Ba$_{4}$OP$_{2}$ in Cmce, mobile electrons by r²SCAN+SOC → Seebeck coefficient at 600 K (doping 1e+18 per cm³) -508 μV/K, Seebeck coefficient at 600 K (doping 1e+19 per cm³) -312 μV/K, Seebeck coefficient at 600 K (doping 1e+20 per cm³) -135 μV/K, Seebeck coefficient at 600 K (doping 1e+21 per cm³) -55 μV/K
Al$_{2}$CTe in I-42d, mobile electrons by HSE06+SOC → Seebeck coefficient at 600 K (doping 1e+18 per cm³) -433 μV/K, Seebeck coefficient at 600 K (doping 1e+19 per cm³) -241 μV/K, Seebeck coefficient at 600 K (doping 1e+20 per cm³) -88 μV/K